Calculated properties

rev-vdW-DF2 predicts that the reaction AlI* → Al* + I* on Al/Ni-terminated NiAl(110) precovered with 3.2 I per nm² (0.94 nm² cell) (remark: this method missed its lab check on clean surfaces' barriers; the barrier may be too high, as the path starts above the reactants' lowest state; an earlier saddle may be higher) has an activation barrier relative to the adsorbed reactant of 1.30 eV, a reverse barrier referenced to the products adsorbed separately of 0.74 eV and a coverage-induced shift of the transition-state energy from its clean-surface value, both relative to the gas phase of 0.45 eV. r2SCAN + SOC gives Li2Rh3B2 in #55 (after r2SCAN structural relaxation, unit cell with c < a < b) an a-axis ρ₀λ figure of merit in the constant-mean-free-path approximation of 24.4 ×10⁻¹⁶ Ω m², a ρ₀λ product along b (constant mean free path approximation) of 27.9 ×10⁻¹⁶ Ω m², a ρ₀λ product along c (constant mean free path approximation) of 18.3 ×10⁻¹⁶ Ω m² and a ratio λ/⟨σ⟩ of mean free path to direction-averaged conductivity (constant λ) of 22.8 ×10⁻¹⁶ Ω m². transition-state theory on RPBE//r2SCAN+rVV10 predicts that the reaction Si2H6(g) → SiH3* + SiH3* (dissociative adsorption; SiH3 goes to the Ge atom and SiH3 to the Si atom) at two bonded surface atoms (bare Si and bare Ge) on otherwise H-covered Si(110) (1.25 nm² cell) (remark: r2SCAN+rVV10 missed its lab check on barriers) has a decadic logarithm of the rate per available site in 1/s, from the gas phase over the barrier, at 1 Torr and 400 °C of -5.4, a decadic logarithm of the rate per available site in 1/s, from the gas phase over the barrier, at 1 Torr and 600 °C of -3.8, a decadic logarithm of the rate per available site in 1/s, from the gas phase over the barrier, at 1 Torr and 800 °C of -2.8 and a decadic logarithm of the rate per available site in 1/s, from the gas phase over the barrier, at 1 Torr and 1000 °C of -2.1. r²SCAN predicts that LuAg2 in #139 (r2SCAN-optimized geometry) has a G/A (ballistic) across (001) of 0.437 ×10¹⁵ S/m², a G/A (ballistic) across (100) of 0.449 ×10¹⁵ S/m², a G/A (ballistic) across (110) of 0.488 ×10¹⁵ S/m², a G/A (ballistic) across (101) of 0.462 ×10¹⁵ S/m² and a G/A (ballistic) across (111) of 0.480 ×10¹⁵ S/m². r2SCAN+rVV10 gives one H2 molecule in a-MgSiO3 (diffusion bottleneck of a single cell, in an Mg4Si1O5 ring, centered 1.81 Å from the closest atom of the guest-free glass, closest contact d(H–O) = 1.87 Å) (remark: a learned potential made the glass; bonds of the glass change; counted from a lower form of the glass) a hop distance over the barrier of 3.6 angstrom, a max. net displacement of a matrix atom in the diffusion jump of 0.9 angstrom, a single-jump E_a from the less stable side (coarser settings) of 0.07 eV and a single-hop migration barrier from the deeper site (coarser settings) of 1.22 eV. scalar-relativistic r2SCAN predicts that a free pair of neutral nickel and thallium atoms (lowest-energy spin-unrestricted solution found) has a twice the total spin projection (2S_z) at 0.8 Å of 1, a twice the total spin projection (2S_z) at 0.9 Å of 3, a twice the total spin projection (2S_z) at 1 Å of 3, a twice the total spin projection (2S_z) at 1.1 Å of 3, a twice the total spin projection (2S_z) at 1.2 Å of 1 and a twice the total spin projection (2S_z) at 1.3 Å of 1. r2SCAN ΔSCF on r2SCAN+rVV10 geometries gives a Si atom (in C2H7O2Si; bonded to O and 2 C, and to O of the surface) of the adsorbed product of the step O-SiMe2(NMe2)* + H2O2 → O-SiMe2(OOH)* + HNMe2 (earlier: SiMe2(NMe2)2 binds at O-H and loses NMe2 as HNMe2) on OH-terminated α-cristobalite SiO2(101) bearing 4.9 single Si–OH groups per square nanometer (θ = 0.61 nm⁻²) (remark: its lab check passed, but had no case like this; the product may have lower forms) an E_B(Si 2p3/2) (adsorbate-free surface E_vac = 0, calibrated to one experimental line) of 107.26 eV, a Si 2p3/2 core-level shift with respect to the substrate line of -1.39 eV, a Si 2p3/2 XPS shift due to initial-state effects, measured from the substrate's own peak of -1.27 eV and a final-state relaxation term in BE(Si 2p3/2) − BE(substrate Si 2p3/2) of -0.12 eV. HSE06 at r2SCAN's lattice predicts that interstitial H in 3C-SiC in F-43m (3C polytype, charge +1, Cs symmetry, local vibrational mode: the highest of 2, mainly a stretch of C-H) has a harmonic vibrational wavenumber of 2763 cm^-1. HSE06 on r2SCAN geometries gives a Ga atom (neighbours O at 1.86, 1.89, 1.91, 1.91 and 2.29 Å; nearest metal Ga at 2.83 Å; 4.52 Å from the defect) at an O vacancy (charge +1; the missing O was bonded to 2 Ga and 1 Zn; nearest metals Zn at 1.9 Å, Ga at 1.9 Å, Ga at 2.5 Å, Ga at 3.1 Å and Ga at 3.2 Å) in amorphous gallium zinc oxide with an atomic Ga:Zn ratio of 2:1 (remark: not checked against measurements; a learned potential made the glass; this method's Ga and In couplings were 30 to 70% too small in two measured radicals; the isotropic part lacks core polarization; this form is never the stable one in HSE06) a Ga-69 isotropic HFCC of 44.2 MHz, a ⁶⁹Ga principal hyperfine coupling (smallest in magnitude) of 42.4 MHz, a ⁶⁹Ga hyperfine tensor eigenvalue of second-largest magnitude of 42.7 MHz and a ⁶⁹Ga hyperfine tensor eigenvalue of greatest magnitude of 47.4 MHz. HSE06 on r2SCAN geometries gives a Ga atom (neighbours O at 1.82, 1.83, 1.86 and 1.88 Å; H at 2.19 Å; nearest metal Ga at 3.01 Å; 2.19 Å from the defect) at interstitial H (charge 0; as H on metal; nearest metals Zn at 1.9 Å, Ga at 1.9 Å, Ga at 2.2 Å, Ga at 2.9 Å and Zn at 2.9 Å) in amorphous gallium zinc oxide with an atomic Ga:Zn ratio of 5:1 (remark: a learned potential made the glass; this form is never the stable one in HSE06) a s-channel spin population in the atom's projector augmented-wave sphere of -0.004 electrons, a p component of the local spin magnetization in the PAW sphere of -0.006 electrons and a l = 2 spin population in the atom's PAW augmentation sphere of 0.000 electrons. HSE gives P42/nmc tetragonal ZrO2, Tb on 6.25% of cation sites, compensating O vacancies on 1.56% of O sites (relaxed lattice parameters and positions (zero stress), one Zr30Tb2O63 SQS, no configurational averaging) (remark: the same calculation in r2SCAN+rVV10 missed its lab check) an ε_r^S (static, mean) of 44.2, a minimum principal static dielectric constant (clamped, constant strain) of 21.2, an intermediate principal static dielectric constant (strain-clamped) of 54.8 and a largest principal static ε_r at constant strain of 56.8. r2SCAN-D4//PBE0-D3(BJ) gives the gas-phase reaction Sn(dmamp)2 + NH3 → Sn(NH2)(dmamp) + Hdmamp (dmamp: 1-dimethylamino-2-methyl-2-propoxo) (remark: not checked against measurements; the saddle lies below the separated products; the barrier from the reactants' complex may be much higher) an enthalpy of activation at 298 K (one step, relative to separated reactants) of 48.7 kJ mol⁻¹.